At the DFT-PBEsol level, the band of the Si-O stretch of OH bonded to Hf and Si (one mode per cell) at the reacting site before the step O-HfCl3* + MeNH2 → O-HfCl2(NHMe)* + HCl (earlier: HfCl4 binds at O-H and loses Cl as HCl) on α-cristobalite SiO2(101) with a single-silanol density of 4.9 nm⁻² (cell area 1.6 nm²) (remark: such values missed their lab check in r2SCAN+rVV10; less sure, as it couples to atoms that were held) shows an ω_harm of 807 1/cm.